Relaxed structures from a DFT study of Al on Ga's site next to Fe on Ga's site in GaN (P63mc)

They can include metastable forms and reference structures, such as a clean host or a free molecule. Learned potentials proposed many of the starting structures, and made any amorphous part.

A periodic cell (AlFeGa76N78, charge -1, net moment 4 μB), relaxed in HSE06:
156
Lattice="11.1438 -2.7574 5.1846 -1.592 -8.2721 10.3692 6.3679 -5.5148 -10.3692" pbc="T T T"
N 7.963 -6.439 -8.416
Ga 6.368 -7.353 -7.78
N 9.555 -7.353 -5.821
N 12.744 -7.352 -5.821
N 6.37 -7.345 -5.834
N 4.777 -4.594 -5.826
Ga 6.374 -9.187 -5.174
Ga 4.777 -6.436 -5.185
Ga 7.958 -6.433 -5.182
Ga 11.148 -6.434 -5.184
N 6.437 -9.139 -3.263
N 9.569 -9.192 -3.229
N 12.74 -9.191 -3.232
N 15.92 -9.194 -3.235
N 4.778 -6.428 -3.232
N 7.971 -6.413 -3.23
N 11.147 -6.432 -3.229
N 3.188 -3.678 -3.23
N 6.369 -3.672 -3.231
Fe 4.775 -10.116 -2.581
Ga 7.949 -10.097 -2.6
Ga 11.149 -10.11 -2.59
Ga 14.331 -10.11 -2.595
Ga 6.376 -7.358 -2.598
Ga 9.55 -7.353 -2.596
Ga 12.738 -7.352 -2.593
Ga 15.924 -7.354 -2.598
Ga 4.779 -4.6 -2.594
Ga 7.964 -4.588 -2.591
N 6.33 -12.853 -0.616
N 7.963 -10.11 -0.639
N 11.147 -10.111 -0.636
N 14.329 -10.102 -0.649
N 3.186 -7.361 -0.637
N 6.367 -7.361 -0.636
N 9.552 -7.352 -0.639
N 12.735 -7.35 -0.639
N 4.776 -4.597 -0.637
N 7.959 -4.596 -0.635
N 11.143 -4.592 -0.635
N 3.183 -1.836 -0.637
N 4.776 -10.171 -0.518
Ga 11.141 -11.951 0.002
Al 4.775 -11.948 0.008
Ga 7.943 -11.947 -0.005
Ga 14.321 -11.944 0.01
Ga 3.203 -9.214 -0.004
Ga 6.349 -9.214 -0.004
Ga 9.549 -9.194 -0.003
Ga 12.739 -9.191 0.003
Ga 4.776 -6.443 -0.004
Ga 7.954 -6.44 -0.002
Ga 11.142 -6.432 -0.001
Ga 14.329 -6.434 0
Ga 3.184 -3.676 -0.001
Ga 6.367 -3.677 0.001
Ga 1.589 -0.911 -0.003
N 4.774 -11.967 1.922
N 14.258 -11.897 1.921
N 1.591 -6.434 1.949
N 9.551 -14.709 1.956
N 11.126 -11.95 1.954
N 7.953 -11.95 1.955
N 3.174 -9.188 1.967
N 6.374 -9.189 1.967
N 9.551 -9.191 1.953
N 12.726 -9.171 1.955
N 4.774 -6.435 1.955
N 7.956 -6.438 1.955
N 11.14 -6.43 1.954
N 3.184 -3.678 1.952
N 6.365 -3.677 1.956
N 9.539 -3.69 1.96
Ga 6.36 -12.869 2.586
Ga 9.545 -12.867 2.591
Ga 12.746 -12.854 2.583
Ga 4.774 -10.122 2.564
Ga 7.96 -10.11 2.591
Ga 11.146 -10.111 2.586
Ga 14.322 -10.115 2.586
Ga 3.181 -7.355 2.594
Ga 6.366 -7.358 2.592
Ga 9.551 -7.353 2.589
Ga 12.733 -7.346 2.591
Ga 1.592 -4.598 2.59
Ga 4.775 -4.598 2.591
Ga 7.956 -4.601 2.592
Ga 11.142 -4.591 2.59
Ga 3.184 -1.84 2.593
Ga 6.373 -1.835 2.592
N 6.368 -12.866 4.543
N 9.551 -12.869 4.547
N 12.733 -12.868 4.545
N 1.59 -10.111 4.55
N 4.776 -10.114 4.534
N 7.963 -10.111 4.547
N 11.145 -10.111 4.544
N 6.369 -7.35 4.549
N 9.552 -7.353 4.544
N 12.737 -7.353 4.547
N 1.598 -4.599 4.537
N 4.779 -4.594 4.545
N 7.963 -4.593 4.548
N 11.145 -4.598 4.546
N 14.365 -15.609 4.568
N 3.184 -7.351 4.55
Ga 12.752 -14.703 5.18
Ga 11.148 -11.951 5.181
Ga 4.776 -11.948 5.181
Ga 7.96 -11.949 5.183
Ga 3.186 -9.193 5.178
Ga 6.366 -9.194 5.175
Ga 9.555 -9.191 5.183
Ga 12.742 -9.198 5.18
Ga 1.587 -6.433 5.189
Ga 4.775 -6.432 5.185
Ga 7.962 -6.433 5.185
Ga 11.144 -6.434 5.184
Ga 3.182 -3.679 5.188
Ga 6.37 -3.675 5.184
Ga 9.557 -3.667 5.181
N 12.737 -14.706 7.14
N 7.963 -11.943 7.137
N 11.141 -11.949 7.137
N 3.188 -9.191 7.136
N 6.368 -9.192 7.131
N 9.553 -9.189 7.136
N 1.589 -6.435 7.144
N 4.776 -6.434 7.139
N 7.96 -6.435 7.137
N 11.143 -6.435 7.136
Ga 9.552 -12.865 7.778
Ga 12.734 -12.866 7.779
Ga 1.598 -10.114 7.776
Ga 4.778 -10.108 7.777
Ga 7.961 -10.106 7.776
Ga 11.145 -10.11 7.776
Ga -0.014 -7.354 7.784
Ga 6.367 -7.355 7.774
Ga 9.553 -7.353 7.787
Ga 3.179 -7.349 7.776
N 4.775 -10.11 9.732
N 7.956 -10.111 9.723
N 11.148 -10.112 9.724
N 3.175 -7.353 9.731
N 6.36 -7.357 9.721
N 9.552 -7.352 9.733
Ga 7.958 -11.943 10.376
Ga 11.144 -11.943 10.377
Ga 3.183 -9.19 10.37
Ga 6.372 -9.19 10.373
Ga 9.552 -9.195 10.39
N 11.155 -11.964 12.33
N 9.551 -9.285 12.304
N 6.369 -9.192 12.327
Ga 7.972 -10.111 12.968

A periodic cell (AlFeGa76N78, net moment 5 μB), relaxed in HSE06:
156
Lattice="11.1438 -2.7574 5.1846 -1.592 -8.2721 10.3692 6.3679 -5.5148 -10.3692" pbc="T T T"
N 7.959 -6.434 -8.416
Ga 6.368 -7.354 -7.778
N 6.37 -7.354 -5.823
N 9.555 -7.352 -5.824
N 12.744 -7.352 -5.822
N 4.779 -4.594 -5.831
Ga 6.367 -9.192 -5.183
Ga 4.777 -6.432 -5.19
Ga 7.961 -6.432 -5.19
Ga 11.148 -6.434 -5.185
N 6.365 -9.193 -3.226
N 9.552 -9.191 -3.232
N 12.736 -9.192 -3.23
N 15.92 -9.193 -3.231
N 4.775 -6.432 -3.234
N 7.961 -6.433 -3.234
N 11.145 -6.434 -3.231
N 3.184 -3.676 -3.233
N 6.368 -3.677 -3.231
Ga 4.773 -10.118 -2.587
Ga 7.962 -10.112 -2.596
Ga 11.144 -10.11 -2.593
Ga 14.328 -10.11 -2.593
Ga 9.552 -7.352 -2.594
Ga 12.737 -7.353 -2.594
Ga 15.926 -7.35 -2.604
Ga 6.367 -7.35 -2.598
Ga 4.775 -4.595 -2.593
Ga 7.96 -4.596 -2.592
N 6.328 -12.846 -0.623
N 4.758 -10.167 -0.628
N 7.975 -10.119 -0.644
N 11.148 -10.11 -0.638
N 14.33 -10.111 -0.638
N 3.187 -7.359 -0.638
N 9.553 -7.352 -0.639
N 12.737 -7.353 -0.639
N 6.366 -7.339 -0.644
N 4.772 -4.591 -0.638
N 7.962 -4.593 -0.638
N 11.144 -4.594 -0.637
N 3.179 -1.832 -0.638
Al 4.773 -11.953 -0.006
Ga 7.95 -11.953 -0.001
Ga 11.14 -11.949 -0.002
Ga 14.327 -11.949 0
Fe 6.361 -9.2 -0.007
Ga 9.557 -9.191 0
Ga 12.738 -9.191 0
Ga 4.773 -6.43 0
Ga 7.962 -6.432 0
Ga 11.145 -6.433 -0.001
Ga 14.33 -6.434 -0.004
Ga 3.18 -3.672 0
Ga 6.368 -3.677 -0.001
Ga 1.586 -0.91 -0.002
N 4.775 -11.95 1.9
N 9.553 -14.707 1.954
N 7.96 -11.95 1.953
N 14.329 -11.95 1.956
N 11.143 -11.95 1.953
N 3.182 -9.192 1.953
N 6.368 -9.192 1.962
N 9.554 -9.191 1.954
N 12.737 -9.192 1.954
N 1.593 -6.435 1.954
N 4.775 -6.433 1.954
N 7.96 -6.433 1.954
N 11.144 -6.434 1.953
N 3.183 -3.676 1.954
N 6.368 -3.677 1.954
N 9.552 -3.673 1.958
Ga 6.36 -12.864 2.58
Ga 9.551 -12.869 2.591
Ga 12.735 -12.868 2.592
Ga 4.773 -10.12 2.581
Ga 7.963 -10.112 2.591
Ga 11.145 -10.111 2.592
Ga 14.329 -10.111 2.591
Ga 3.184 -7.354 2.592
Ga 9.552 -7.353 2.592
Ga 12.737 -7.353 2.591
Ga 6.368 -7.35 2.592
Ga 1.592 -4.596 2.593
Ga 4.776 -4.594 2.592
Ga 7.961 -4.594 2.592
Ga 11.144 -4.596 2.592
Ga 3.184 -1.837 2.591
Ga 6.37 -1.838 2.593
N 6.365 -12.866 4.537
N 9.551 -12.868 4.545
N 12.731 -12.868 4.546
N 1.591 -10.109 4.546
N 4.775 -10.114 4.539
N 7.962 -10.111 4.546
N 11.145 -10.11 4.546
N 3.184 -7.353 4.547
N 9.552 -7.353 4.546
N 12.737 -7.354 4.546
N 6.369 -7.35 4.547
N 1.592 -4.596 4.548
N 4.778 -4.594 4.546
N 7.964 -4.591 4.547
N 11.144 -4.597 4.546
N 14.365 -15.608 4.563
Ga 12.747 -14.706 5.183
Ga 7.958 -11.95 5.181
Ga 14.328 -11.958 5.183
Ga 4.776 -11.949 5.184
Ga 11.142 -11.949 5.184
Ga 3.185 -9.192 5.181
Ga 6.367 -9.192 5.177
Ga 9.553 -9.191 5.184
Ga 12.738 -9.194 5.183
Ga 1.591 -6.436 5.185
Ga 4.776 -6.433 5.185
Ga 7.961 -6.431 5.184
Ga 11.145 -6.435 5.184
Ga 3.185 -3.676 5.183
Ga 6.37 -3.676 5.185
Ga 9.557 -3.67 5.184
N 12.736 -14.706 7.138
N 7.959 -11.95 7.136
N 11.142 -11.949 7.138
N 3.184 -9.192 7.137
N 6.367 -9.192 7.134
N 9.551 -9.192 7.138
N 1.588 -6.437 7.141
N 4.774 -6.434 7.14
N 7.959 -6.434 7.139
N 11.144 -6.435 7.139
Ga 9.551 -12.867 7.777
Ga 12.734 -12.868 7.776
Ga 1.592 -10.109 7.776
Ga 4.776 -10.11 7.776
Ga 7.958 -10.111 7.774
Ga 11.144 -10.11 7.775
Ga -0.006 -7.351 7.785
Ga 3.182 -7.354 7.777
Ga 6.367 -7.354 7.776
Ga 9.551 -7.353 7.776
N 4.777 -10.11 9.731
N 7.96 -10.11 9.729
N 11.144 -10.11 9.73
N 3.178 -7.356 9.731
N 6.366 -7.354 9.732
N 9.552 -7.353 9.73
Ga 7.961 -11.946 10.371
Ga 11.144 -11.947 10.371
Ga 3.184 -9.193 10.369
Ga 6.369 -9.192 10.371
Ga 9.552 -9.192 10.366
N 11.143 -11.946 12.327
N 6.371 -9.193 12.327
N 9.551 -9.193 12.318
Ga 7.965 -10.108 12.971

A periodic cell (AlFeGa76N78, charge -1, net moment 4 μB), relaxed in HSE06:
156
Lattice="11.1438 -2.7574 5.1846 -1.592 -8.2721 10.3692 6.3679 -5.5148 -10.3692" pbc="T T T"
N 7.959 -6.433 -8.418
Ga 6.37 -7.354 -7.779
N 6.373 -7.355 -5.826
N 9.556 -7.351 -5.83
N 12.742 -7.354 -5.824
N 4.778 -4.595 -5.833
Ga 6.368 -9.192 -5.173
Ga 4.78 -6.433 -5.191
Ga 7.964 -6.43 -5.193
Ga 11.148 -6.434 -5.188
N 6.365 -9.193 -3.224
N 9.56 -9.186 -3.245
N 12.738 -9.192 -3.233
N 15.92 -9.196 -3.231
N 4.771 -6.43 -3.244
N 7.969 -6.43 -3.246
N 11.147 -6.433 -3.232
N 3.184 -3.675 -3.233
N 6.368 -3.681 -3.228
Ga 4.771 -10.118 -2.562
Ga 7.969 -10.113 -2.585
Ga 11.142 -10.107 -2.59
Ga 14.328 -10.111 -2.593
Ga 9.551 -7.354 -2.594
Ga 12.738 -7.353 -2.595
Ga 6.371 -7.344 -2.585
Ga 15.927 -7.35 -2.606
Ga 4.775 -4.599 -2.589
Ga 7.962 -4.6 -2.588
N 8.043 -10.143 -0.676
N 6.38 -7.268 -0.674
N 6.327 -12.845 -0.624
N 4.685 -10.21 -0.643
N 11.169 -10.109 -0.639
N 14.335 -10.112 -0.642
N 3.189 -7.36 -0.639
N 12.741 -7.352 -0.639
N 9.56 -7.35 -0.64
N 4.766 -4.581 -0.637
N 7.975 -4.578 -0.636
N 11.147 -4.593 -0.636
N 3.177 -1.83 -0.637
Al 4.763 -11.949 -0.01
Ga 7.953 -11.93 -0.011
Ga 11.139 -11.947 -0.006
Ga 14.329 -11.95 0.001
Fe 6.35 -9.204 -0.017
Ga 9.553 -9.2 -0.007
Ga 12.746 -9.192 0.001
Ga 4.794 -6.439 -0.01
Ga 7.954 -6.432 -0.006
Ga 11.144 -6.435 -0.002
Ga 14.331 -6.433 -0.004
Ga 3.18 -3.671 -0.001
Ga 6.37 -3.681 -0.005
Ga 1.586 -0.903 -0.004
N 4.77 -11.955 1.902
N 14.326 -11.949 1.95
N 9.555 -14.708 1.953
N 7.96 -11.951 1.95
N 11.142 -11.949 1.95
N 3.176 -9.194 1.956
N 6.358 -9.198 2.044
N 9.554 -9.193 1.955
N 12.739 -9.192 1.955
N 1.593 -6.434 1.952
N 4.775 -6.432 1.951
N 7.96 -6.433 1.956
N 11.145 -6.434 1.954
N 3.182 -3.675 1.954
N 6.369 -3.677 1.952
N 9.553 -3.673 1.958
Ga 6.36 -12.857 2.574
Ga 9.547 -12.865 2.586
Ga 12.736 -12.865 2.594
Ga 4.779 -10.116 2.585
Ga 7.944 -10.105 2.587
Ga 11.141 -10.11 2.589
Ga 14.333 -10.114 2.593
Ga 3.19 -7.357 2.585
Ga 6.364 -7.371 2.588
Ga 9.547 -7.357 2.587
Ga 12.737 -7.354 2.59
Ga 1.593 -4.597 2.591
Ga 4.777 -4.6 2.586
Ga 7.961 -4.6 2.59
Ga 11.144 -4.596 2.592
Ga 3.185 -1.835 2.587
Ga 6.371 -1.839 2.591
N 6.363 -12.864 4.534
N 9.545 -12.87 4.543
N 12.712 -12.868 4.545
N 1.589 -10.109 4.547
N 11.146 -10.11 4.546
N 3.186 -7.353 4.544
N 9.552 -7.353 4.546
N 12.736 -7.355 4.545
N 1.592 -4.595 4.545
N 4.777 -4.594 4.542
N 7.962 -4.595 4.546
N 11.145 -4.599 4.546
N 14.356 -15.626 4.564
N 4.765 -10.12 4.555
N 7.969 -10.115 4.558
N 6.367 -7.343 4.559
Ga 12.748 -14.706 5.179
Ga 4.774 -11.951 5.187
Ga 14.332 -11.97 5.178
Ga 7.956 -11.949 5.181
Ga 11.135 -11.949 5.182
Ga 3.184 -9.192 5.184
Ga 6.366 -9.193 5.165
Ga 9.553 -9.192 5.183
Ga 12.745 -9.198 5.181
Ga 1.593 -6.436 5.183
Ga 4.776 -6.432 5.186
Ga 7.959 -6.434 5.184
Ga 11.144 -6.436 5.181
Ga 3.186 -3.674 5.179
Ga 6.369 -3.678 5.182
Ga 9.554 -3.677 5.183
N 12.735 -14.707 7.137
N 7.959 -11.95 7.138
N 11.139 -11.949 7.138
N 3.183 -9.192 7.14
N 6.366 -9.192 7.132
N 9.554 -9.19 7.139
N 1.588 -6.442 7.13
N 4.772 -6.432 7.142
N 7.961 -6.435 7.14
N 11.145 -6.435 7.136
Ga 9.55 -12.868 7.778
Ga 12.735 -12.866 7.774
Ga 1.591 -10.108 7.777
Ga 4.777 -10.112 7.774
Ga 7.958 -10.11 7.77
Ga 11.145 -10.11 7.773
Ga 3.179 -7.352 7.78
Ga 6.365 -7.355 7.773
Ga 9.553 -7.352 7.777
Ga -0.005 -7.345 7.786
N 4.779 -10.112 9.73
N 7.964 -10.104 9.726
N 11.145 -10.11 9.726
N 3.184 -7.366 9.732
N 6.369 -7.355 9.729
N 9.555 -7.35 9.728
Ga 7.965 -11.94 10.371
Ga 11.145 -11.945 10.371
Ga 3.186 -9.193 10.367
Ga 6.371 -9.192 10.369
Ga 9.555 -9.188 10.367
N 11.143 -11.946 12.327
N 6.373 -9.193 12.326
N 9.552 -9.195 12.311
Ga 7.969 -10.107 12.974
